Computed values

At the r2SCAN+SOC level, Be2CdZn2Te5 (R3m) shows a mh* (harmonic average over directions) of 0.314 m_e. According to PBEsol, hexagonal TiSiC2 (P63mc) has a mh* (harmonic average over directions) of 0.739 m_e, a G_VRH of 76.24 GPa, a VRH Young's modulus of 201.3 GPa, an elastic tensor component C11 of 342.8 GPa and an elastic tensor component C12 of 124.2 GPa. At the r2SCAN+D3(BJ)-ATM level, monoclinic LiZnSO4F (C2/c) shows a mh* (harmonic average over directions) of 2.152 m_e. At the r2SCAN+D3(BJ)-ATM level, triclinic Mg4Cd2Te3S3 (P1) shows a mh* (harmonic average over directions) of 0.572 m_e.